Computed values

Calculations on an O atom (bonded to 2 In and 1 Ga; to 2 In and 2 Ga without the defect; 3.26 Å from the defect) at an O vacancy (charge 0; the missing O was bonded to 2 In and 2 Zn; nearest metals In at 1.6 Å, In at 1.8 Å, Zn at 2.3 Å, Zn at 2.5 Å and Zn at 3.2 Å) in amorphous indium gallium zinc oxide with an atomic ratio of In:Ga:Zn = 3:1:1 with r2SCAN (remark: such values missed their lab check; a learned potential made the glass; includes a lasting rearrangement of the glass) yield a quadrupole coupling C_Q of ¹⁷O of 2.99 MHz and a field-gradient asymmetry η of 0.83.
Calculations on an O atom (bonded to 1 In, 1 Ga and 1 Zn; 2.81 Å from the defect) at an O vacancy holding one H (charge +1; as H on metal; the missing O was bonded to 1 In and 3 Zn; nearest metals Zn at 1.8 Å, Zn at 1.8 Å, Zn at 2.0 Å, In at 2.4 Å and Ga at 3.6 Å) in amorphous indium gallium zinc oxide with an atomic ratio of In:Ga:Zn = 1:1:4 with HSE06 on r2SCAN geometries (remark: such values missed their lab check; a learned potential made the glass) yield a quadrupole coupling C_Q of ¹⁷O of 5.17 MHz.
With r2SCAN with semicore states, we obtain for an O atom (bonded to 1 In and 2 Ga at 1.84 to 2.15 Å) in amorphous indium gallium zinc oxide with an atomic ratio of In:Ga:Zn = 1:4:1 (defect-free, quenched sample 4) (remark: such values missed their lab check; a learned potential made the glass) a quadrupole coupling C_Q of ¹⁷O of 5.76 MHz.
With LAK on r2SCAN geometries, we obtain for an O atom (bonded to 2 Ga and 2 Zn; 3.95 Å from the defect) at an O vacancy with one H 2.9 Å away (charge -1; as H on metal; the missing O was bonded to 3 Ga; the metals nearest to the vacant site are Ga at 1.5 Å, Ga at 1.6 Å, Ga at 2.1 Å, Ga at 3.1 Å and Ga at 3.5 Å) in amorphous Ga-Zn oxide (Ga:Zn = 5:1) (remark: such values missed their lab check; a learned potential made the glass; metals trap two of the electrons) a quadrupole coupling C_Q of ¹⁷O of -3.31 MHz.
Calculations on an O atom (bonded to 2 Ga and 1 Zn at 1.82 to 2.01 Å) (the higher in coupling of 2 such) in amorphous Ga-Zn oxide (Ga:Zn = 2:1) (defect-free, quenched sample 7) with r2SCAN with semicore states (remark: such values missed their lab check; a learned potential made the glass) yield a quadrupole coupling C_Q of ¹⁷O of 5.09 MHz.
With r2SCAN, we obtain for an O atom (bonded to 4 In; 2.55 Å from the defect) at interstitial H (charge -1; as a hydroxyl; nearest metals Ga at 2.5 Å, In at 2.7 Å, In at 2.9 Å, In at 2.9 Å and In at 3.0 Å) in amorphous indium gallium zinc oxide with an atomic ratio of In:Ga:Zn = 3:2:1 (remark: such values missed their lab check; a learned potential made the glass; it may ionize in a larger cell; metals trap two of the electrons, and in HSE06 such forms are almost never as stable as charge +1; includes a lasting rearrangement of the glass) a quadrupole coupling C_Q of ¹⁷O of -3.03 MHz and a field-gradient asymmetry η of 0.18.
With r2SCAN with semicore states, we obtain for an O atom (bonded to 4 In at 2.13 to 2.37 Å) in a-In2O3 (defect-free, quenched sample 6) (remark: such values missed their lab check; a learned potential made the glass) a quadrupole coupling C_Q of ¹⁷O of -2.30 MHz.
Calculations on an O atom (bonded to 2 Ga and 1 Zn; 3.26 Å from the defect) at an O vacancy (charge +2; the missing O was bonded to 1 In and 2 Ga; nearest metals Ga at 2.0 Å, In at 2.4 Å, Ga at 3.0 Å, Ga at 3.1 Å and Ga at 3.2 Å) in amorphous In-Ga-Zn oxide (In:Ga:Zn = 1:2:1) with HSE06 on r2SCAN geometries (remark: such values missed their lab check; a learned potential made the glass) yield a quadrupole coupling C_Q of ¹⁷O of -4.89 MHz.
Calculations on an O atom (bonded to 1 In and 2 Ga; to 1 In and 3 Ga without the defect; 3.13 Å from the defect) at an O vacancy (charge 0; the missing O was bonded to 3 Ga; nearest metals Ga at 1.5 Å, Ga at 2.0 Å, Ga at 2.1 Å, In at 3.5 Å and Ga at 3.7 Å) in amorphous In-Ga-O with In:Ga = 1:5 with r2SCAN (remark: such values missed their lab check; a learned potential made the glass) yield a quadrupole coupling C_Q of ¹⁷O of 3.48 MHz and a field-gradient asymmetry η of 0.78.
With HSE06 on r2SCAN geometries, we obtain for an O atom (bonded to 4 Zn; 3.73 Å from the defect) at interstitial H (charge +1; as a hydroxyl; nearest metals Zn at 2.3 Å, Zn at 2.5 Å, In at 2.8 Å, In at 2.8 Å and In at 3.0 Å) in amorphous In-Zn-O with In:Zn = 1:3 (remark: such values missed their lab check; a learned potential made the glass; includes a lasting rearrangement of the glass) a quadrupole coupling C_Q of ¹⁷O of 1.64 MHz.
Calculations on an O atom (bonded to 2 In and 2 Zn; 2.82 Å from the defect) at interstitial H (charge -1; as H on metal; nearest metals Zn at 1.7 Å, Zn at 1.7 Å, Zn at 2.1 Å, In at 3.4 Å and Zn at 3.5 Å) in amorphous In-Zn oxide (In:Zn = 1:1) with r2SCAN (remark: such values missed their lab check; a learned potential made the glass; usually not the lowest form at this charge; includes a lasting rearrangement of the glass; the sign means little, as η is near 1) yield a quadrupole coupling C_Q of ¹⁷O of -1.64 MHz and a field-gradient asymmetry η of 0.99.
With r2SCAN, we obtain for an O atom (bonded to 2 In and 2 Zn; 3.56 Å from the defect) at an O vacancy (charge 0; the missing O was bonded to 1 In and 3 Zn; nearest metals Zn at 1.5 Å, Zn at 1.7 Å, Zn at 1.8 Å, In at 2.8 Å and In at 2.9 Å) in amorphous In-Zn-O with In:Zn = 1:2 (remark: such values missed their lab check; a learned potential made the glass) a quadrupole coupling C_Q of ¹⁷O of 3.01 MHz and a field-gradient asymmetry η of 0.56.
Calculations on an O atom (bonded to 2 Ga and 1 Zn; 3.22 Å from the defect) at an O vacancy (charge 0; the missing O was bonded to 1 Ga and 2 Zn; nearest metals Zn at 1.3 Å, Ga at 1.6 Å, Zn at 2.2 Å, Zn at 3.4 Å and Ga at 3.4 Å) in amorphous Ga-Zn oxide (Ga:Zn = 1:2) with HSE06 on r2SCAN geometries (remark: such values missed their lab check; a learned potential made the glass) yield a quadrupole coupling C_Q of ¹⁷O of 5.01 MHz.
Calculations on an O atom (bonded to 3 In and 1 Zn; 3.72 Å from the defect) at an O vacancy holding two H (charge +2; as one H on metal and a hydroxyl; the missing O was bonded to 4 In; nearest metals In at 1.9 Å, In at 2.4 Å, In at 2.5 Å, In at 2.9 Å and Zn at 3.5 Å) in amorphous In-Zn-O with In:Zn = 2:1 with r2SCAN (remark: such values missed their lab check; a learned potential made the glass) yield a quadrupole coupling C_Q of ¹⁷O of 1.84 MHz and a field-gradient asymmetry η of 0.61.
Calculations on an O atom (bonded to 1 In and 2 Ga; 3.86 Å from the defect) at interstitial H (charge +1; as a hydroxyl; nearest metals Zn at 2.3 Å, Zn at 2.4 Å, Ga at 2.4 Å, Ga at 2.5 Å and In at 3.0 Å) in amorphous indium gallium zinc oxide with an atomic ratio of In:Ga:Zn = 2:3:1 with LAK on r2SCAN geometries (remark: such values missed their lab check; a learned potential made the glass) yield a quadrupole coupling C_Q of ¹⁷O of 3.66 MHz.
Calculations on an O atom (bonded to 4 In; 2.60 Å from the defect) at an O vacancy with one H 3.2 Å away (charge -1; as H on metal; the missing O was bonded to 4 In; the metals nearest to the vacant site are In at 1.8 Å, In at 1.8 Å, In at 2.4 Å, In at 3.8 Å and In at 3.8 Å) in amorphous In-Ga-O with In:Ga = 3:1 with LAK on r2SCAN geometries (remark: such values missed their lab check; a learned potential made the glass; metals trap two of the electrons, and in HSE06 such forms are almost never as stable as charge +1) yield a quadrupole coupling C_Q of ¹⁷O of -1.49 MHz.
Calculations on an O atom (bonded to 2 In and 1 Ga; to 2 In, 1 Ga and 1 Zn without the defect; 2.45 Å from the defect) at an O vacancy (charge +2; the missing O was bonded to 1 In, 2 Ga and 1 Zn; nearest metals Ga at 2.1 Å, Ga at 2.3 Å, In at 2.7 Å, Ga at 3.0 Å and Zn at 3.0 Å) in amorphous indium gallium zinc oxide with an atomic ratio of In:Ga:Zn = 2:1:1 with LAK on r2SCAN geometries (remark: such values missed their lab check; a learned potential made the glass; includes a lasting rearrangement of the glass) yield a quadrupole coupling C_Q of ¹⁷O of 4.85 MHz.
Calculations on an O atom (bonded to 3 In at 2.02 to 2.14 Å) in amorphous In-Ga-O with In:Ga = 2:1 (defect-free, quenched sample 6) with LAK on r2SCAN geometries (remark: such values missed their lab check; a learned potential made the glass) yield a quadrupole coupling C_Q of ¹⁷O of 5.36 MHz.
Calculations on an O atom (bonded to 1 In, 1 Ga and 2 Zn at 1.90 to 2.24 Å) in amorphous indium gallium zinc oxide with an atomic ratio of In:Ga:Zn = 1:3:6 (defect-free, quenched sample 8) with r2SCAN with semicore states (remark: such values missed their lab check; a learned potential made the glass; the sign means little, as η is near 1) yield a quadrupole coupling C_Q of ¹⁷O of 4.49 MHz.
With LAK on r2SCAN geometries, we obtain for an O atom (bonded to 3 Zn; 3.73 Å from the defect) at interstitial H (charge -1; as a hydroxyl; nearest metals Zn at 2.6 Å, In at 2.6 Å, In at 2.9 Å, In at 2.9 Å and In at 3.0 Å) in amorphous indium gallium zinc oxide with an atomic ratio of In:Ga:Zn = 2:1:2 (remark: such values missed their lab check; a learned potential made the glass; it may ionize in a larger cell; metals trap two of the electrons, and in HSE06 such forms are almost never as stable as charge +1) a quadrupole coupling C_Q of ¹⁷O of 2.94 MHz.
With LAK on r2SCAN geometries, we obtain for an O atom (bonded to 1 In, 1 Ga and 1 Zn; 2.73 Å from the defect) at an O vacancy holding one H (charge -1; as H on metal; the missing O was bonded to 1 In, 1 Ga and 2 Zn; nearest metals Zn at 1.3 Å, Ga at 1.9 Å, Zn at 1.9 Å, In at 2.6 Å and Ga at 3.2 Å) in amorphous InGaZnO4 (cooled at 3 K/ps) (remark: such values missed their lab check; a learned potential made the glass; it may ionize in a larger cell; metals trap two of the electrons, and in HSE06 such forms are almost never as stable as charge +1; the sign means little, as η is near 1) a quadrupole coupling C_Q of ¹⁷O of 3.95 MHz.
Calculations on an O atom (bonded to 1 In and 3 Ga; to 3 Ga without the defect; 3.61 Å from the defect) at an O vacancy holding two H (charge +2; as one H on metal and a hydroxyl; the missing O was bonded to 2 In and 1 Ga; nearest metals Ga at 1.9 Å, In at 2.3 Å, In at 2.4 Å, In at 3.4 Å and Ga at 3.5 Å) in amorphous In-Ga-O with In:Ga = 1:2 with LAK on r2SCAN geometries (remark: such values missed their lab check; a learned potential made the glass; includes a lasting rearrangement of the glass) yield a quadrupole coupling C_Q of ¹⁷O of -5.23 MHz.
With LAK on r2SCAN geometries, we obtain for an O atom (bonded to 1 In and 3 Zn; 3.38 Å from the defect) at interstitial H (charge -1; as H on metal; nearest metals Zn at 1.7 Å, In at 1.9 Å, Zn at 2.2 Å, Zn at 3.3 Å and In at 3.5 Å) in amorphous indium gallium zinc oxide with an atomic ratio of In:Ga:Zn = 5:1:6 (remark: such values missed their lab check; a learned potential made the glass; usually not the lowest form at this charge) a quadrupole coupling C_Q of ¹⁷O of 2.61 MHz.
With LAK on r2SCAN geometries, we obtain for an O atom (bonded to 1 Ga and 2 Zn; to 1 Ga and 3 Zn without the defect; 2.84 Å from the defect) at an O vacancy holding two H (charge +2; as one H on metal and a hydroxyl; the missing O was bonded to 2 Ga and 1 Zn; nearest metals Ga at 1.8 Å, Zn at 2.2 Å, Ga at 2.9 Å, Zn at 3.1 Å and Ga at 3.2 Å) in amorphous Ga-Zn-O with Ga:Zn = 1:1 (remark: such values missed their lab check; a learned potential made the glass) a quadrupole coupling C_Q of ¹⁷O of 4.70 MHz.
With LAK on r2SCAN geometries, we obtain for an O atom (bonded to 4 Zn; 2.89 Å from the defect) at an O vacancy holding two H (charge 0; as two H on metals; the missing O was bonded to 2 Ga and 1 Zn; nearest metals Ga at 1.8 Å, Zn at 2.0 Å, Ga at 2.8 Å, Zn at 3.2 Å and Zn at 3.3 Å) in amorphous Ga-Zn oxide (Ga:Zn = 1:5) (remark: such values missed their lab check; a learned potential made the glass; includes a lasting rearrangement of the glass; the sign means little, as η is near 1) a quadrupole coupling C_Q of ¹⁷O of 1.11 MHz.
Calculations on an O atom (bonded to 2 Ga and 2 Zn; to 2 Ga and 1 Zn without the defect; 3.34 Å from the defect) at an O vacancy (charge 0; the missing O was bonded to 1 Ga and 2 Zn; nearest metals Zn at 1.6 Å, Ga at 1.6 Å, Zn at 2.1 Å, Zn at 3.3 Å and Ga at 3.3 Å) in amorphous indium gallium zinc oxide with an atomic ratio of In:Ga:Zn = 1:1:2 with HSE06 on r2SCAN geometries (remark: such values missed their lab check; a learned potential made the glass; includes a lasting rearrangement of the glass) yield a quadrupole coupling C_Q of ¹⁷O of 4.20 MHz.
Calculations on an O atom (bonded to 3 Ga; 3.39 Å from the defect) at an O vacancy (charge 0; the missing O was bonded to 3 Ga; nearest metals Ga at 1.6 Å, Ga at 1.8 Å, Ga at 2.1 Å, Ga at 3.1 Å and Ga at 3.3 Å) in a-Ga2O3 with r2SCAN (remark: such values missed their lab check; a learned potential made the glass) yield a quadrupole coupling C_Q of ¹⁷O of 5.13 MHz and a field-gradient asymmetry η of 0.64.
With LAK on r2SCAN geometries, we obtain for an O atom (bonded to 4 Zn at 1.97 to 2.10 Å) in amorphous indium gallium zinc oxide with an atomic ratio of In:Ga:Zn = 2:1:3 (defect-free, quenched sample 3) (remark: such values missed their lab check; a learned potential made the glass) a quadrupole coupling C_Q of ¹⁷O of 2.39 MHz.
With r2SCAN, we obtain for an O atom (bonded to 3 In; to 4 In without the defect; 3.26 Å from the defect) at interstitial H (charge +1; as a hydroxyl; nearest metals In at 2.5 Å, Ga at 2.5 Å, Zn at 2.9 Å, In at 2.9 Å and In at 3.1 Å) in amorphous indium gallium zinc oxide with an atomic ratio of In:Ga:Zn = 5:1:3 (remark: such values missed their lab check; a learned potential made the glass; includes a lasting rearrangement of the glass) a quadrupole coupling C_Q of ¹⁷O of 4.34 MHz and a field-gradient asymmetry η of 0.27.
Calculations on an O atom (of a hydroxyl; neighbours In at 2.11 Å (which has 6 O), In at 2.29 Å (6 O), In at 2.38 Å (6 O); H at 0.980 Å; 0.98 Å from the defect) at interstitial H (charge +1; as a hydroxyl; nearest metals In at 2.4 Å, In at 2.6 Å, In at 2.7 Å, Ga at 2.8 Å and Ga at 2.8 Å) in amorphous In-Ga-Zn oxide (In:Ga:Zn = 4:1:1) with r2SCAN (remark: such values missed their lab check; a learned potential made the glass; includes a lasting rearrangement of the glass) yield a quadrupole coupling C_Q of ¹⁷O of -5.21 MHz and a field-gradient asymmetry η of 0.53.
With r2SCAN, we obtain for an O atom (bonded to 4 Zn; 3.12 Å from the defect) at an O vacancy (charge +2; the missing O was bonded to 4 Zn; nearest metals Zn at 2.2 Å, Zn at 2.2 Å, Zn at 2.3 Å, Zn at 2.6 Å and In at 2.9 Å) in amorphous In-Zn-O with In:Zn = 1:5 (remark: such values missed their lab check; a learned potential made the glass) a quadrupole coupling C_Q of ¹⁷O of 1.86 MHz and a field-gradient asymmetry η of 0.62.
Calculations on an O atom (bonded to 3 In and 1 Ga; 3.86 Å from the defect) at an O vacancy (charge 0; the missing O was bonded to 1 In and 2 Zn; nearest metals Zn at 1.7 Å, Zn at 1.8 Å, In at 1.8 Å, In at 3.2 Å and Ga at 3.5 Å) in amorphous indium gallium zinc oxide with an atomic ratio of In:Ga:Zn = 3:1:2 with LAK on r2SCAN geometries (remark: such values missed their lab check; a learned potential made the glass) yield a quadrupole coupling C_Q of ¹⁷O of -2.33 MHz.